Calculated properties

DFT-r2SCAN gives BaAg8 in P4/mbm a density of 8.22 g/cm3, an E_coh per atom of 2.82 eV/atom and a DOS at the Fermi level of 0.377 per eV per atom.
r2SCAN+rVV10 predicts that monoclinic GeNbCl6F2 in C2/m, no. 12 has a density of 2.79 g/cm3, an energy relative to competing phases of 17 meV/atom and an E_coh per atom of 3.82 eV/atom.
r2SCAN+rVV10 predicts that hexagonal WO2 in P63/mmc, no. 194 has a density of 10.54 g/cm3, an energy relative to competing phases of 55 meV/atom and an E_coh per atom of 6.79 eV/atom. Experiment gives WO2 (monoclinic, P21/c) a cohesive energy of 6.6854 eV per atom (0 K). Experiment gives WO2 (δ, P21/c) a density of 10.82 g/cm³ (theoretical (X-ray) density).
DFT-r2SCAN gives orthorhombic HfB2O5 in Fdd2, no. 43 a density of 6.87 g/cm3 and an E_coh per atom of 6.95 eV/atom.
DFT-r2SCAN predicts that monoclinic HBO2 in Cc, no. 9 has a density of 2.59 g/cm3 and an energy relative to competing phases of 47 meV/atom. In the lab, HBO2 (cubic, P-43n) shows a density of 2.486 g/cm³ (298 K).
r2SCAN+U predicts that Ni17O24 in P2/m has a density of 5.60 g/cm3 and an energy relative to competing phases of 45 meV/atom.
DFT-PBEsol gives BiAsSe2 in R-3m a density of 7.03 g/cm3, an energy relative to competing phases of 212 meV/atom and a DOS at the Fermi level of 0.23 per eV per atom.
DFT-r2SCAN predicts that tetragonal ZnPd2S3 in I-4m2, no. 119 has a density of 5.39 g/cm3, an energy relative to competing phases of 51 meV/atom and an E_coh per atom of 3.66 eV/atom.
DFT-r2SCAN predicts that orthorhombic K6MgCl8 in Cmce, no. 64 has a density of 2.02 g/cm3, an energy relative to competing phases of 23 meV/atom and an E_coh per atom of 3.35 eV/atom.
DFT-r2SCAN predicts that ScGaO3 in R3c has a density of 5.10 g/cm3, an energy relative to competing phases of 57 meV/atom and an E_coh per atom of 5.99 eV/atom.
DFT-r2SCAN gives tetragonal TcMnB2 in I41md, no. 109 a density of 7.83 g/cm3, an energy relative to competing phases of -14 meV/atom, an E_coh per atom of 5.91 eV/atom and a DOS at the Fermi level of 0.33 per eV per atom.
r2SCAN+rVV10 predicts that tetragonal Li2In4AlAs3Se4 in I-4m2, no. 119 has a density of 4.77 g/cm3, an energy relative to competing phases of 30 meV/atom and an E_coh per atom of 3.46 eV/atom.